First-principles data

ωB97M-V//ωB97X-D3(BJ) run on gaseous CCl3Br, name: bromotrichloromethane finished: C 2p component of the MO hosting the attached electron after geometry relaxation of the anion = 36 %, Cl 3p component of the MO hosting the attached electron after geometry relaxation of the anion = 26 %, Br 4p component of the MO hosting the attached electron after geometry relaxation of the anion = 18 %, C 2s component of the MO hosting the attached electron after geometry relaxation of the anion = 13 %, fraction of the relaxed anion's excess-electron orbital outside the occupied free-atom shells = 6 %, rms radius of the added electron's orbital at the anion equilibrium geometry = 2.0 angstrom
ωB97M-V//ωB97X-D3(BJ) run on gaseous IrCp(CO)(py), name: carbonyl(cyclopentadienyl)(pyridine)iridium finished: C 2p component of the MO hosting the attached electron after geometry relaxation of the anion = 69 %, N 2p component of the MO hosting the attached electron after geometry relaxation of the anion = 26 %, rms radius of the added electron's orbital at the anion equilibrium geometry = 2.1 angstrom
ωB97M-V//ωB97X-D3(BJ) run on gaseous Cr(CO)5, name: pentacarbonylchromium finished: C 2p component of the MO hosting the attached electron after geometry relaxation of the anion = 41 %, Cr 3d component of the MO hosting the attached electron after geometry relaxation of the anion = 30 %, O 2p component of the MO hosting the attached electron after geometry relaxation of the anion = 19 %, fraction of the relaxed anion's excess-electron orbital outside the occupied free-atom shells = 5 %, rms radius of the added electron's orbital at the anion equilibrium geometry = 2.0 angstrom
ωB97M-V//ωB97X-D3(BJ) run on gaseous Ir(EtCp)(C2H4)2, name: (ethylcyclopentadienyl)bis(ethylene)iridium (remark: the ion is at best metastable) finished: C 2p component of the MO hosting the attached electron after geometry relaxation of the anion = 48 %, Ir 5d component of the MO hosting the attached electron after geometry relaxation of the anion = 39 %, fraction of the relaxed anion's excess-electron orbital outside the occupied free-atom shells = 5 %, rms radius of the added electron's orbital at the anion equilibrium geometry = 2.3 angstrom
ωB97M-V//ωB97X-D3(BJ) run on gaseous CBrI2, name: bromodiiodomethyl radical finished: C 2p component of the MO hosting the attached electron after geometry relaxation of the anion = 35 %, I 5p component of the MO hosting the attached electron after geometry relaxation of the anion = 31 %, C 2s component of the MO hosting the attached electron after geometry relaxation of the anion = 18 %, Br 4p component of the MO hosting the attached electron after geometry relaxation of the anion = 12 %, rms radius of the added electron's orbital at the anion equilibrium geometry = 2.1 angstrom
ωB97M-V//ωB97X-D3(BJ) run on gaseous RhCp(NCMe), name: (acetonitrile)(cyclopentadienyl)rhodium (remark: spin-contaminated) finished: C 2p component of the MO hosting the attached electron after geometry relaxation of the anion = 39 %, Rh 4d component of the MO hosting the attached electron after geometry relaxation of the anion = 19 %, N 2p component of the MO hosting the attached electron after geometry relaxation of the anion = 19 %, C 2s component of the MO hosting the attached electron after geometry relaxation of the anion = 10 %, H 1s component of the MO hosting the attached electron after geometry relaxation of the anion = 4 %, fraction of the relaxed anion's excess-electron orbital outside the occupied free-atom shells = 7 %
ωB97M-V//ωB97X-D3(BJ) run on gaseous AlF3(CO), name: carbonyltrifluoroaluminium finished: C 2p component of the MO hosting the attached electron after geometry relaxation of the anion = 59 %, O 2p component of the MO hosting the attached electron after geometry relaxation of the anion = 28 %, fraction of the relaxed anion's excess-electron orbital outside the occupied free-atom shells = 5 %, rms radius of the added electron's orbital at the anion equilibrium geometry = 1.5 angstrom
ωB97M-V//ωB97X-D3(BJ) run on gaseous Ir(allyl)(CO)2, name: (allyl)dicarbonyliridium finished: C 2p component of the MO hosting the attached electron after geometry relaxation of the anion = 66 %, O 2p component of the MO hosting the attached electron after geometry relaxation of the anion = 14 %, fraction of the relaxed anion's excess-electron orbital outside the occupied free-atom shells = 12 %, rms radius of the added electron's orbital at the anion equilibrium geometry = 2.4 angstrom
ωB97M-V//ωB97X-D3(BJ) run on gaseous Mo(CO)4(PMe3), name: tetracarbonyl(trimethylphosphine)molybdenum finished: C 2p component of the MO hosting the attached electron after geometry relaxation of the anion = 40 %, Mo 4d component of the MO hosting the attached electron after geometry relaxation of the anion = 22 %, O 2p component of the MO hosting the attached electron after geometry relaxation of the anion = 16 %, Mo 5s component of the MO hosting the attached electron after geometry relaxation of the anion = 5 %, C 2s component of the MO hosting the attached electron after geometry relaxation of the anion = 5 %, fraction of the relaxed anion's excess-electron orbital outside the occupied free-atom shells = 8 %
ωB97M-V//ωB97X-D3(BJ) run on gaseous c-C4H2F4, name: 3,3,4,4-tetrafluorocyclobutene finished: C 2p component of the MO hosting the attached electron after geometry relaxation of the anion = 88 %, rms radius of the added electron's orbital at the anion equilibrium geometry = 1.7 angstrom
ωB97M-V//ωB97X-D3(BJ) run on gaseous (CF3)2CO, name: hexafluoroacetone finished: C 2p component of the MO hosting the attached electron after geometry relaxation of the anion = 47 %, O 2p component of the MO hosting the attached electron after geometry relaxation of the anion = 37 %, F 2p component of the MO hosting the attached electron after geometry relaxation of the anion = 9 %, fraction of the relaxed anion's excess-electron orbital outside the occupied free-atom shells = 5 %, rms radius of the added electron's orbital at the anion equilibrium geometry = 1.5 angstrom
ωB97M-V//ωB97X-D3(BJ) run on gaseous RhBr(CO)3, name: bromotricarbonylrhodium finished: C 2p component of the MO hosting the attached electron after geometry relaxation of the anion = 30 %, Rh 4d component of the MO hosting the attached electron after geometry relaxation of the anion = 29 %, O 2p component of the MO hosting the attached electron after geometry relaxation of the anion = 13 %, C 2s component of the MO hosting the attached electron after geometry relaxation of the anion = 12 %, Br 4p component of the MO hosting the attached electron after geometry relaxation of the anion = 10 %, fraction of the relaxed anion's excess-electron orbital outside the occupied free-atom shells = 7 %
ωB97M-V//ωB97X-D3(BJ) run on gaseous AlMe2(OAc), name: (acetato)dimethylaluminium (remark: the ion is at best metastable) finished: C 2p component of the MO hosting the attached electron after geometry relaxation of the anion = 47 %, O 2p component of the MO hosting the attached electron after geometry relaxation of the anion = 27 %, C 2s component of the MO hosting the attached electron after geometry relaxation of the anion = 7 %, H 1s component of the MO hosting the attached electron after geometry relaxation of the anion = 7 %, Al 3p component of the MO hosting the attached electron after geometry relaxation of the anion = 6 %, fraction of the relaxed anion's excess-electron orbital outside the occupied free-atom shells = 5 %
ωB97M-V//ωB97X-D3(BJ) run on gaseous CH2SiMe3, name: trimethylsilylmethyl radical finished: C 2p component of the MO hosting the attached electron after geometry relaxation of the anion = 88 %, Si 3p component of the MO hosting the attached electron after geometry relaxation of the anion = 5 %, rms radius of the added electron's orbital at the anion equilibrium geometry = 1.7 angstrom